DFT results

Crystal; Space group; Functional; Energy separation ΔE to the next valence band [eV]
Rb6PbCl8; R-3, No. 148; r2SCAN+rVV10; 0.41
ZnPd(NH3)4(C2O4)2·4H2O; I222, No. 23; r2SCAN+rVV10; 0.17
FrGeCl3; R3m, No. 160; r2SCAN+rVV10; 2.45
KRhSnO4; Imma, No. 74; r2SCAN; 0.03
Rb5NbS4F2; Amm2, No. 38; r2SCAN+rVV10; 0.05
Na2ZnPd2O6; C2/m, No. 12; r2SCAN; 0.11
Rb3KTl2Cl6; C2/m, No. 12; r2SCAN+rVV10; 0.00
Na2PtBr4; I4/mmm, No. 139; r2SCAN+rVV10; 0.00
SrYCuSeS2; Cmcm, No. 63; r2SCAN; 0.00
RbIn(SeO3)2; Pnma; r2SCAN; 0.00
KAcZn2H8; P-3, No. 147; r2SCAN; 0.00
Cs3RbOCl2; Immm, No. 71; r2SCAN+rVV10; 0.31